Simulation summary

Compound, Space group, Case, lab value, Functional, Remark, Formation enthalpy [eV atom⁻¹]
Mg3Ti2O7, Cmc21, -, -, LAK, doubtful: it includes the strain energy of another functional's geometry, -3.19
RbTlBi2O4, C2, -, -, PBE, -, -1.16
Pb2ZrSnO6, P4mm, -, -, PBEsol, -, -2.03
trigonal In4TeSe2S, "P3m1, No. 156", "12% unlike-species pairs, P3m1 ordering", -, PBE+D3(BJ), -, -0.43
trigonal Ga2AsI, "P3m1, No. 156", -, -, rVV10, -, -0.26
monoclinic Mg2CdZnO4, "Pm, No. 6", -, -, r2SCAN, -, -2.11
tetragonal InNiSb2, "P-4m2, No. 115", -, -, SevenNet-l3i5 (machine-learned potential), -, 0.10
cubic BaSnO3, -, -, -, SCAN, -, -2.50
TaW3S4Se4, P3m1, -, -, PBE+D3(BJ), -, -0.80
tetragonal TlAuAs2, "P4/mmm, No. 123", -, -, PBE, -, 0.17
Ru2Hg2O7 pyrochlore, -, -, -, PBE, -, -0.69
monoclinic Zn6Se3TeS2, "P2, No. 3", -, -, PBEsol, -, -0.50
trigonal ScI3, "P-31m, No. 162", -, ScI3 (R-3): formation enthalpy -531.7 kJ/mol (298 K), PBE, doubtful: it includes the strain energy of another functional's geometry, -1.39
hexagonal Na2LiSbO4, "P-6m2, No. 187", -, -, PBE+D4, doubtful: it includes the strain energy of another functional's geometry, -1.38
hexagonal Pd2CuSb, "P-6m2, No. 187", -, -, PET-MAD-S 1.6 (machine-learned potential), -, -0.12
trigonal SnGeSi4, "P3m1, No. 156", -, -, PBE, -, 0.10
orthorhombic ScBa2Cu3O7, "Pmmm, No. 47", -, -, PBEsol, -, -1.85
monoclinic Zn2Cr3SbO8, "C2/m, No. 12", -, -, PBE+U, -, -2.00
tetragonal Ga3As2P, "I-4m2, No. 119", -, -, r2SCAN, -, -0.47
cubic AgRhPtBi, "F-43m, No. 216", -, -, MACE-MPA-0 (machine-learned potential), -, 0.03
orthorhombic Mg2Cd2S3Se, "Cmmm, No. 65", -, -, PBEsol+D3(BJ), -, -1.15
cubic Ta3TiC4, "Pm-3m, No. 221", -, -, MACE-MPA-0 (machine-learned potential), -, -0.75
monoclinic LaMn3In6, "P21/m, No. 11", -, -, PBE, -, -0.04
rhombohedral In7As2Sb5, "R3m, No. 160", -, -, LDA, -, -0.12
Y2O3, R-3c, -, Y2O3 (Ia-3): formation enthalpy -1907 kJ/mol (298 K), RPBE, doubtful: it includes the strain energy of another functional's geometry, -3.38
monoclinic C2Ge3Si3, "Cm, No. 8", -, -, PET-OMAD-S (machine-learned potential), -, 0.32
hexagonal Hf4C3Si, "P63/mmc, No. 194", -, -, revPBE, doubtful: it includes the strain energy of another functional's geometry, -0.93
hexagonal TaZrN2, "P-6, No. 174", -, -, PET-MAD-S 1.6 (machine-learned potential), -, -1.50
In3P2As, C222, -, -, MS2, doubtful: it includes the strain energy of another functional's geometry, -0.21
hexagonal MoN, "P63/mmc, No. 194", -, MoN (phase not stated): formation enthalpy -17 kcal/mol, PBEsol, -, -0.59
ScAlN2, P-6m2, -, -, PBEsol, -, -1.56
monoclinic ZrTiO4, "Pc, No. 7", -, ZrTiO4 (Pbcn): formation enthalpy -2024.1 kJ/mol (298 K), MACE-MPA-0 (machine-learned potential), -, -3.34